Task: estimate the r²SCAN on HSE06 geometries result for C replacing O (C_O) in polar orthorhombic HfO₂ (#29) (charge +3, spin 1/2, on the O site with 4 Hf at a mean 2.18 Å, about C1 symmetry, nucleus: Hf with 7 O at 2.02 to 2.28 Å, 3.21 Å from the atom with the most spin) (remark: the electron may be partly the host's own).
Answer: ∫(ρ↑ − ρ↓) dV over the atom's Voronoi cell 0.012 electrons

Q: What does r²SCAN on HSE06 geometries give for interstitial Ca in diamond cubic Si (Fd-3m) (charge +1, spin 1/2, about C3v symmetry, nucleus: Si with 4 Si at 2.35 to 2.36 Å, 8.07 Å from the atom with the most spin, mean of 6 alike) (remark: probably depends on the cell's size)?
A: The ∫(ρ↑ − ρ↓) dV over the atom's Voronoi cell is 0.004 electrons.

Q: What does r²SCAN on HSE06 geometries give for Cr replacing Si (Cr_Si) in 4H-SiC (#186) (4H polytype, charge 0, spin 1, on the quasi-cubic site of Si, about C3v symmetry, nucleus: C with 4 Si at 1.88 to 1.89 Å, 3.64 Å from the atom with the most spin, mean of 6 alike)?
A: The ∫(ρ↑ − ρ↓) dV over the atom's Voronoi cell is 0.000 electrons.

Task: estimate the DD-PBE0 on HSE06 geometries result for Al replacing Si neighboring F in an interstitial position (Al_Si–Fᵢ) in alpha-quartz SiO₂ (#154) (charge -1, spin 1/2, about C1 symmetry, nucleus: Si with 4 O at 1.59 to 1.62 Å, 3.14 Å from the atom with the most spin).
Answer: ∫(ρ↑ − ρ↓) dV over the atom's Voronoi cell -0.001 electrons

Task: estimate the DD-PBE0 on HSE06 geometries result for Co in an interstitial position (Coᵢ) in gallium nitride GaN (charge +1, spin 1, about C3v symmetry, nucleus: Co with 6 N at 2.13 to 2.41 Å and 6 Ga at 2.26 to 2.56 Å, part of the defect and with the most spin).
Answer: ∫(ρ↑ − ρ↓) dV over the atom's Voronoi cell 1.800 electrons

Q: What does r²SCAN on HSE06 geometries give for Ag replacing Ga (Ag_Ga) in indium gallium zinc oxide InGaZnO₄ (#10) (Ga and Zn ordered in rows, charge +1, spin 1/2, about Cs symmetry, nucleus: Ag with 5 O at 1.97 to 2.25 Å, part of the defect, 2.25 Å from the atom with the most spin)?
A: The ∫(ρ↑ − ρ↓) dV over the atom's Voronoi cell is 0.152 electrons.

Q: What does DD-PBE0 on HSE06 geometries give for Cr replacing Si (Cr_Si) in beta-Si₃N₄ (charge -1, spin 3/2, about Cs symmetry, nucleus: Si with 4 N at 1.68 to 1.74 Å, 3.1 Å from the atom with the most spin)?
A: The ∫(ρ↑ − ρ↓) dV over the atom's Voronoi cell is 0.011 electrons.

Q: What does r²SCAN on HSE06 geometries give for C replacing Si neighboring a Si vacancy (C_Si–V_Si) in zinc blende Si₀.₅Ge₀.₅ (an ordered alloy, charge +1, spin 1/2, about Cs symmetry, nucleus: Ge with 1 C at 2.07 Å and 2 Si at 2.47 Å, with the most spin) (remark: sensitive to the k-mesh)?
A: The ∫(ρ↑ − ρ↓) dV over the atom's Voronoi cell is 0.370 electrons.

Task: estimate the DFT-HSE06 result for Ga replacing Sn (Ga_Sn) in rutile SnO₂ (#136) (charge 0, spin 1/2, about C2v symmetry, nucleus: Sn with 6 O at 2.05 to 2.09 Å, 3.72 Å from the atom with the most spin, mean of 2 alike).
Answer: ∫(ρ↑ − ρ↓) dV over the atom's Voronoi cell 0.000 electrons